First-principles data

* AgCs2F6Sc (space group Fm-3m), neutral native Ag interstitial, supercell size: 40 atoms, reference: pure elements: LDA (remark: doubtful: it includes the strain energy of another functional's geometry) formation energy 3.76 eV